| formula | space group | system | method | remark | surface energy per unit area [J m-2] |
|---|---|---|---|---|---|
| Pb5Bi4(0 2 1) | C2/m | - | r²SCAN+rVV10 | perhaps lowered by a distortion | 0.4 |
| Y15CoO16(O2)8(0 1 0) | Cm | - | DFT (r2SCAN) | - | 1.3 |
| Lu3Ge4(1 1 2) | Cmcm | - | DFT (r2SCAN) | - | 1.1 |
| Ga16Mo7SeO48(1 0 0) | Fmmm | - | DFT (r2SCAN) | may be polar | 0.8 |
| AgPd3S4(1 2 1) | P42/m | - | DFT (r2SCAN) | - | 0.7 |
| ordered Mg0.2Hg0.8Te(1 3 2) | I-4 | - | DFT (r2SCAN) | - | 0.2 |
| K2ThO3(1 3 -3) | C2/c | - | r²SCAN+rVV10 | - | 0.7 |
| rock salt ScBi(1 0 0) | - | - | DFT (r2SCAN) | - | 0.5 |
| Ca2Cu2Si(1 1 0) | C2/c | - | DFT (r2SCAN) | - | 0.8 |
| MgAg6Zn6(3-1-21) | R-3 | - | DFT (r2SCAN) | - | 1.0 |
| BiSc2O2(1 0 3) | I4/mmm | - | DFT (r2SCAN) | - | 0.8 |
| Ba4CaMgSi8B4O28(0 1 0) | Cm | - | DFT (r2SCAN) | perhaps lowered by a distortion | 1.2 |
| Sc3Au2Hg3(21-31) | P-62m | - | DFT (r2SCAN) | - | 1.1 |
| alpha-ThSi2-type LaSi2 | I41/amd | (001) surface | DFT (r2SCAN) | - | 0.9 |
| Cu6TaNbS8(1 1 0) | P-4m2 | - | DFT (r2SCAN) | - | 0.5 |
| Lu4Ti3O12(1 1 1) | P-1 | - | DFT (r2SCAN) | - | 0.9 |
| LaP7 | P21/c | (10-2) surface | r²SCAN+rVV10 | may be polar | 0.9 |
| AuGaTe | P-3m1 | (0001) surface | DFT (r2SCAN) | - | 0.0 |
| BaGe7N10(1 0 0) | Pc | - | DFT (r2SCAN) | - | 1.3 |
| CrSi2-type HfSn2(10-11) | - | - | DFT (r2SCAN) | - | 1.1 |
| HfIn | P4/mmm | (110) surface | DFT (r2SCAN) | - | 1.4 |
| ordered Mg0.75Cd0.25Te(2 1 0) | P-43m | - | r²SCAN+rVV10 | - | 0.5 |
| Fe5Pt6Al | Cmmm | (132) surface | DFT (r2SCAN) | - | 1.7 |
| Ti6N5(2 0 -1) | C2/m | - | DFT (r2SCAN) | - | 1.7 |